Calculated properties

- the gas-phase dissociation ZnCl2(NMe3)⁺ (in loosely held pieces) → ZnCl(NMe3)⁺ + Cl: ωB97M-V//ωB97X-D3(BJ) (remark: not checked against measurements) dissociation energy at 0 K 1.95 eV
- CH₃CH* dissociation to CH₃* + CH* on RuAl(100)-Al: optB88-vdW//rev-vdW-DF2 (remark: not checked against measurements) reaction energy E_rxn, non-interacting separate adsorbates 0.16 eV
- CH3CH(CH2)OH adsorbed on Ni(111): optB88-vdW//rev-vdW-DF2 (remark: the same calculation in rev-vdW-DF2 missed its lab check) formation energy relative to CH₄(g), H₂O(g) and H₂(g) 2.02 eV
- Sc₃GaC (space group Pm-3m, #221), r2SCAN-optimized geometry: LAK (remark: its Fermi surface is small, so slight doping could change this greatly) average carrier speed at the Fermi level 2.78 ×10⁵ m/s
- β-Ga₂O₃, B–vacancy pair moving on the Ga sublattice, path: the lowest for long-range travel along one line, charge -3: HSE06 hybrid DFT (remark: not checked against measurements) diffusion barrier 2.17 eV
- 4H-SiC, migration of the Fe interstitial, path: the lowest for long-range travel within one plane, charge 0: HSE06 hybrid DFT (remark: not checked against measurements) diffusion barrier 2.04 eV
- rocksalt TiN, Nb–vacancy pair moving on the Ti sublattice, path: the lowest for long-range travel: RPBE (remark: not checked against measurements) diffusion barrier 4.33 eV, pressure derivative of the migration barrier, dE_m/dP 7.2 Å^3, dE_m/dε for in-plane biaxial strain, (001) plane (ε > 0 in tension, min. over orientations) -324 meV/%, biaxial strain sensitivity of the activation energy for migration, (001) plane, tension positive, signed maximum over orientations -109 meV/%, smallest signed change in migration barrier per unit tensile strain over all orientations, uniaxial stress along [100] -132 meV/%, (∂Em/∂ε)_max over orientations, uniaxial stress along [100], tension positive 43 meV/%
- wurtzite GaN (space group P63mc), Li on Ga's site, charge 0, spin 1, about Cs symmetry, nucleus: Ga with 4 N at 1.89 to 1.97 Å, 3.86 Å from the atom with the most spin, mean of 2 alike: DD-PBE0 on HSE06 geometries (remark: the isotropic part lacks core polarization) A_iso(⁶⁹Ga) -6.77 MHz, anisotropic part (A∥ − a_iso)/2 of the ⁶⁹Ga hyperfine interaction 0.23 MHz
- clean, distorted cubic TaN(100) surface, surface Ta atom (bonded to 5 N, and to O of the adsorbate; 0.6 Å below the adsorbate-free surface's top heavy atom; one of 2 alike) beside intact adsorbed acetic acid, surface concentration Γ = 0.65 nm⁻²: RPBE ΔSCF on r²SCAN+rVV10 geometries (remark: its lab check passed, but had no case like this; the thin slab distorts; the surface is metastable, as it has a lower form; the slab is probably too thin, so it may be 0.4 eV off; at best metastable, as a reacted form is lower) binding energy offset of the tantalum 4f7/2 photoemission peak from the substrate's own peak -0.11 eV
- Si₃Ge:Sn (P-4m2, [Sn] = 1.9×10²⁰ cm⁻³, 1.56% of Ge sites), ordered-alloy model without spin-orbit coupling, periodic arrangement of neutral dopant atoms, undoped bulk r2SCAN cell dimensions: TASK on r²SCAN geometries (remark: the same calculation in HSE06 missed its lab check) theoretical shift in bandgap energy from the undoped to the doped crystal (host-like band edges) -0.010 eV
- clean (110) facet of W, reaction Mo(C6H6)2 → Mo(C6H6)* + C6H6*, 1.13 nm² supercell: RPBE//r²SCAN+rVV10 (remark: r2SCAN+rVV10 missed its lab check on barriers; a higher saddle may lie on the way; a structure isn't fully relaxed; crowded by its periodic images) ETS relative to the separated reactants -0.50 eV
- a-InGaZnO₄ (cooling rate 3 K/ps), O atom (bonded to 1 In, 1 Ga and 2 Zn; 3.62 Å from the defect) at interstitial H (charge +1; as a hydroxyl; nearest metals Zn at 2.4 Å, Zn at 2.5 Å, In at 2.6 Å, In at 2.8 Å and Ga at 3.3 Å): LAK on r²SCAN geometries (remark: such values missed their lab check; a learned potential made the glass) C_Q(¹⁷O) 2.93 MHz
- HfF₄(100), reaction Hf* + F* + HCl(g) → HfCl* + HF(g) at a top Hf atom (originally bonded to 6 F), 1.52 nm² surface cell: ωB97M-V//r²SCAN+rVV10 (remark: not checked against measurements) ligand uptake energy (negative = exothermic) 0.22 eV
- bare α-Al2O3(0001), ordered monolayer of the sulfonic acid C18H38O3S (R-SO3H → RSO3* + H*, R = octadecyl, H* on a surface anion), 2.56 molecules per nm², 1 per cell: rev-vdW-DF2 (remark: this kind of calculation missed its lab check; such changes were mostly too negative) work function change upon coating (vacuum level shift, no band bending) -0.27 eV
- ZnO (hexagonal, P63mc) with 6.25% Al occupancy on the Zn site (2.6×10²¹ cm⁻³), periodically doped with neutral impurities, r2SCAN cell parameters from before doping, excluding SOC: TASK on r²SCAN geometries (remark: not checked against measurements) root-mean-square matrix element for electron scattering by dopants, multiplied by the cell volume, at wavevector transfer 0.60 Å⁻¹ and 1.05 eV from the band edge 16 eV Å³
- oxygen vacancy in amorphous In–Ga–Zn–O (In:Ga:Zn = 5:1:3), 168-atom model no. 3: HSE06 (relaxed in HSE06) + transition-state theory with r²SCAN prefactors (remark: a learned potential made the glass; not checked against measurements) activation energy of diffusion for the defect in the +2 charge state, 100–400 °C 1.59 eV, log10 of the frequency factor D0 for diffusion in cm²/s, charge +2, 100–400 °C -0.3